Calculated properties

CsRbK2MgAs2 (R3m) was studied in SCAN+rVV10, where its direction-averaged hole mass mh (harmonic mean) equals 1.709 m0.